Q: What does r2SCAN give for MoInO4 (space group Cmmm)?
A: The mh* (harmonic average over directions) is 1.457 mₑ and the largest atomic spin magnetic moment is 0.625 μ_B.

Q: What does MACE-MPA-0 (machine-learned potential) give for trigonal Zr3VIn2C2 (space group P3m1) (remark: without LO-TO splitting)?
A: The highest phonon wavenumber at q = 0 (without LO–TO splitting) is 485 1/cm.

Q: What does PET-OMat-S (machine-learned potential) give for rhombohedral Pt2NiAg (11-20) (space group R-3m) (6.8 Å slab)?
A: The E_surf is 1.69 J m-2.

Task: estimate the r2SCAN result for monoclinic InAlS2 (100) (space group C2) (15.0 Å slab) (remark: doubtful: this method may have relaxed the cell to another structure than the given one).
Answer: electron affinity 3.82 eV

Task: estimate the HISS result for the (110) surface of MnFe2PtNi2 (space group P4mm) (5.6 Å film) (remark: not the ground state; doubtful: it includes the strain energy of another functional's geometry).
Answer: E_surf 1.49 J m-2

Q: What does PBEsol give for a neutral Fe vacancy (site 1 of 3) in Sr4Fe3IrSi4 (space group P-4m2) (24-atom cell, from the pure elements)?
A: The ΔEf is 1.42 eV.

Q: What does PBEsol give for tetragonal NbV4Mn5 (101) (space group P4/mmm) (11.3 Å slab)?
A: The vacuum work function is 4.04 eV.

Task: estimate the PBEsol result for Sb substituting for Ni (site 1 of 2) in Ni3GeS4 (space group I-42m) (1 in 12).
Answer: electronic density of states near the Fermi level (within about 0.4 eV) 0.698 states/eV per atom

Q: What does r2SCAN give for cubic IrCoCuSi (space group F-43m)?
A: The lattice parameter a is 5.723 Å.

Q: What does PBEsol give for trigonal CsNa2Bi (space group P-3m1)?
A: The electronic density of states near the Fermi level (within about 0.4 eV) is 0.375 states/eV per atom.

Q: What does HSE12 give for the (010) surface of CaPtSi (space group Pnma) (4.3 Å film)?
A: The electronic density of states near the Fermi level (within about 0.2 eV) is 0.432 states/eV per atom.

Q: What does LDA give for the (11-20) surface of GaAl3As2Sb2 (space group P3m1) (8.3 Å film) (remark: doubtful: it includes the strain energy of another functional's geometry)?
A: The E_surf is 0.64 J m-2.

Q: What does MS-PBEl give for hexagonal Sc2CoAl3 (space group P63/mmc)?
A: The electronic density of states near the Fermi level (within about 0.4 eV) is 0.619 states/eV per atom.

Task: estimate the BLYP result for tetragonal CoNi3Cu2Al6 (space group P4mm).
Answer: electronic density of states near the Fermi level (within about 0.4 eV) 0.344 states/eV per atom, spin polarization ratio near the Fermi energy 3.14 % and largest atomic spin magnetic moment 0.382 μ_B

Q: What does r2SCAN give for orthorhombic ZrCuGa (100) (space group Pnma) (12.9 Å slab)?
A: The E_surf is 2.11 J m-2.

Q: What does PET-MAD-S 1.6 (machine-learned potential) give for monoclinic InGaAl2BSb5 (space group Cm)?
A: The enthalpy of formation is -0.05 eV per atom.